[PET-OMAD-S (machine-learned potential)] Pt8Ge3Si5 (space group No. 6), +2% uniaxial strain along [100]: volume = 15.4 Å³/atom
[PBE+D3(BJ)] VSn2S3Se3 (space group No. 156), -2.4% uniaxial strain along [1-100]: calculated band gap = 0.00 eV
[LAK] Si2C3 (space group No. 119), +2.4% uniaxial strain along [001], other dimensions held: mean electron effective mass = 0.39 m_e
[MACE-MPA-0 (machine-learned potential)] BaHfO2S (space group No. 123): bulk modulus = 98 GPa
[SevenNet-l3i5 (machine-learned potential)] Al3PAs2 (space group No. 156): bulk modulus = 73 GPa
[r²SCAN] Al3GaO6 (space group R3): volume = 8.8 Å³/atom
[GGA-PBE] SrCa3Hg2Sn2 (space group No. 115), +1.5% uniaxial strain along [001]: mean transverse strain = -0.266 %
[MACE-MPA-0 (machine-learned potential)] TaSiC2 (space group No. 186), +5.4% shear strain between [1-100] and [11-20]: energy relative to the unstrained cell = 8.532 meV/atom, shear stress = 4.046 GPa
[r2SCAN+D3(BJ)] cinnabar-type mercuric oxide: formation energy = -0.40 eV/atom; vs expt.: formation enthalpy = -21.4 kcal/mol, or -0.464 eV/atom (hexagonal, 298 K)
[PET-MAD-S 1.6 (machine-learned potential)] LiAu3 (space group No. 139), +2.25% biaxial strain in the (001) plane, other dimensions held: energy relative to the unstrained cell = 9.336 meV/atom, mean in-plane stress, positive in tension = 3.838 GPa
[GGA-PBEsol] InGaAsSb (space group Pmm2), -2.4% biaxial strain in the (100) plane: energy relative to the unstrained cell = 11.13 meV/atom, mean in-plane stress, positive in tension = -2.540 GPa
[WC] PbGeCl4 (space group No. 166): formation energy = -0.93 eV/atom